Simulation summary

amorphous Ta2O5, interstitial Co, mean over sites
functional: HSE06 hybrid DFT
remark: this method failed its lab check; a learned potential made the glass; only 3 of 6 sites gave a value
effective on-site correlation energy U at charge +1: 0.74 eV

CrAu$_{2}$FeS$_{4}$ (P$\bar{3}$m1)
functional: r2SCAN meta-GGA
zz component of the Au electric-field-gradient tensor in its principal axis system: -45.5 ×10²¹ V/m²
Au-site field-gradient asymmetry parameter: 0.01
magnitude of the Au quadrupole coupling constant: 602 MHz
highest zero-field quadrupole resonance frequency of the Au nuclei: 301 MHz

AuAsO4 (C2/c), Cr on As's site, in equilibrium with the phases into which the crystal would decompose
functional: r²SCAN with HSE06 band edges
formation energy at the VBM for charge state +1: -0.51 eV
formation energy at the VBM for charge state 0: 0.82 eV

monolayer arsenene on Zn(0001)
functional: r²SCAN+rVV10
vacuum level change (sheet-covered minus bare surface): -0.006 eV

Ga$_{2}$ZnSe$_{2}$S$_{2}$ (P1)
functional: r2SCAN meta-GGA
polaron mass for holes: 0.82 m0

AlAu$_{2}$Sc$_{2}$ (P4/mbm)
functional: r2SCAN meta-GGA
magnitude of the Au quadrupole coupling constant: 263 MHz
highest zero-field quadrupole resonance frequency of the Au nuclei: 138 MHz

Au$_{2}$Pd$_{2}$Sr$_{3}$Ge$_{4}$ (Immm), 197Au Mössbauer effect
functional: r2SCAN meta-GGA
quadrupolar splitting for Au: 3.86 mm/s
zz component of the Au electric-field-gradient tensor in its principal axis system: 35.9 ×10²¹ V/m²
Au-site field-gradient asymmetry parameter: 0.29

TeSe (P1)
functional: r²SCAN+SOC
remark: The undoped crystal's own electrons and holes change the coefficient by 10 μV/K or more up to 10¹⁸ per cm³ at 600 K and up to 10¹⁹ at 900 K, and the second set's often at heavier doping and lower temperature too. Those values hang on the gap, and on giving electrons and holes the same relaxation time. r2SCAN usually makes a gap too narrow. HSE06 gives these bands a gap of 0.86 eV
S (undoped, third-best conducting axis, 600 K): -111 uV/K
S (undoped, third-best conducting axis, 900 K): 1 uV/K